HSE06 run on PdAl4Si(1 1 0) (I4_1/amd, tetragonal), d_slab = 10.5 Å (remark: doubtful) finished: density of states within about 0.2 eV of the Fermi energy = 0.277 states/eV per atom
r²SCAN+SOC run on V3W(1 1 0) (Fm-3m, cubic), d_slab = 10.6 Å finished: density of states within about 0.2 eV of the Fermi energy = 1.261 states/eV per atom
vdW-DF-cx run on IrRh2Pt(11-20) (R-3m, rhombohedral), d_slab = 4.1 Å finished: density of states within about 0.2 eV of the Fermi energy = 2.331 states/eV per atom
r²SCAN run on MnFe2PdNi2(1 1 0) (P4mm, tetragonal), d_slab = 3.7 Å finished: density of states within about 0.2 eV of the Fermi energy = 0.714 states/eV per atom, largest atomic spin magnetic moment = 4.130 μB
HSE06 run on YZrGe (I4/mmm) finished: density of states within about 0.2 eV of the Fermi energy = 0.870 states/eV per atom
r²SCAN run on Nb8Fe(0 0 1) (Fmmm, orthorhombic), d_slab = 13.6 Å finished: density of states within about 0.2 eV of the Fermi energy = 1.043 states/eV per atom
r²SCAN run on Mn2IrN(11-20) (P-6m2, hexagonal), d_slab = 6.6 Å (remark: doubtful: the cells may be in different spin or electronic states, so their differences needn't come from the stated change) finished: density of states within about 0.2 eV of the Fermi energy = 0.552 states/eV per atom, DOS spin polarization near E_F = 33.29 %
HSE06 run on WMo10 (C2/m), (100) surface, 9.5 Å film finished: density of states within about 0.2 eV of the Fermi energy = 0.596 states/eV per atom
LDA run on AuAl(1 0 1) (P4/nmm, tetragonal), d_slab = 8.8 Å finished: density of states within about 0.2 eV of the Fermi energy = 0.398 states/eV per atom
r²SCAN+D3(BJ) run on HfNb2Te6 (C2/m, monoclinic) finished: density of states within about 0.2 eV of the Fermi energy = 0.505 states/eV per atom
mBEEF run on Mg2Si (P4/nmm), (100) surface, 10.3 Å film finished: density of states within about 0.2 eV of the Fermi energy = 0.272 states/eV per atom
LDA run on MoIr3Al2 (P4/mmm), (110) surface, 10.2 Å film finished: density of states within about 0.2 eV of the Fermi energy = 0.654 states/eV per atom
HSE06 run on MoMnGaC (P-3m1, trigonal) finished: density of states within about 0.2 eV of the Fermi energy = 0.312 states/eV per atom, DOS spin polarization near E_F = 18.40 %, largest atomic spin magnetic moment = 3.055 μB
r²SCAN run on HfIrCoIn (F-43m) finished: density of states within about 0.2 eV of the Fermi energy = 0.300 states/eV per atom, avg. Fermi velocity v_F = 5.126 10⁵ m/s, DOS spin polarization near E_F = 77.83 %, largest atomic spin magnetic moment = 1.334 μB
HSE06 run on Ti2Ta5(1 0 0) (I4/mmm, tetragonal), d_slab = 8.2 Å finished: density of states within about 0.2 eV of the Fermi energy = 0.826 states/eV per atom
HISS run on Ta3Nb4Co6(10-11) (R-3m, rhombohedral), d_slab = 12.6 Å finished: density of states within about 0.2 eV of the Fermi energy = 0.693 states/eV per atom
HSE06 run on LaNiCuGa(11-20) (R3m, rhombohedral), d_slab = 4.2 Å finished: density of states within about 0.2 eV of the Fermi energy = 0.781 states/eV per atom
v2-sregTM run on LaIr2B2C(1 0 0) (I4/mmm, tetragonal), d_slab = 9.6 Å finished: density of states within about 0.2 eV of the Fermi energy = 0.415 states/eV per atom
HSE06 run on hR24-WB3(10-10), d_slab = 4.5 Å finished: density of states within about 0.2 eV of the Fermi energy = 0.263 states/eV per atom
MS0 run on Hf2NbMoC4 (R3m, rhombohedral) finished: density of states within about 0.2 eV of the Fermi energy = 0.301 states/eV per atom
r²SCAN+SOC run on Sn5Se5S (C2/m), (100) surface, 18.3 Å film finished: density of states within about 0.2 eV of the Fermi energy = 0.370 states/eV per atom
HISS run on Rh2NiAl3 (P4/mmm, tetragonal) finished: density of states within about 0.2 eV of the Fermi energy = 0.272 states/eV per atom
HISS run on PtAu3(11-20) (P-6m2, hexagonal), d_slab = 5.6 Å finished: density of states within about 0.2 eV of the Fermi energy = 0.253 states/eV per atom
r²SCAN run on HfTa2Nb2(10-10) (R-3m, rhombohedral), d_slab = 10.9 Å finished: density of states within about 0.2 eV of the Fermi energy = 1.187 states/eV per atom
r²SCAN+SOC run on Mg3PtPd(1 1 0) (Cmcm, orthorhombic), d_slab = 8.8 Å finished: density of states within about 0.2 eV of the Fermi energy = 0.314 states/eV per atom
PBEsol run on TiPt4, (001) film, about 14 Å thick (on the ordered crystal's own axes) finished: density of states within about 0.2 eV of the Fermi energy = 0.892 states/eV per atom
vdW-DF3-opt2 run on YPdAs, film, in (100) orientation,, slab thickness of about 14 Å, indexed in the ordered cell, Y atoms nearest the surface replaced with Sc finished: density of states within about 0.2 eV of the Fermi energy = 0.286 states/eV per atom
LDA run on PdNi4, (110) film, about 9 Å thick ({100} on the underlying cubic axes), with Au for the outermost Pd finished: density of states within about 0.2 eV of the Fermi energy = 1.686 states/eV per atom, DOS spin polarization near E_F = -81.04 %, largest atomic spin magnetic moment = 0.719 μB
HSE06 run on YCo4Sn2Ge4(0 0 1) (I-42m, tetragonal), d_slab = 8.3 Å finished: density of states within about 0.2 eV of the Fermi energy = 0.318 states/eV per atom
MVS run on La3B2N4, film, in (100) orientation,, film thickness ~7 Å finished: density of states within about 0.2 eV of the Fermi energy = 0.303 states/eV per atom
r²SCAN run on SrAu2Al2(1 0 0) (I4/mmm, tetragonal), d_slab = 8.6 Å finished: density of states within about 0.2 eV of the Fermi energy = 0.590 states/eV per atom
HSE06 run on BaRh2Zn2 (I4/mmm, tetragonal) finished: density of states within about 0.2 eV of the Fermi energy = 0.256 states/eV per atom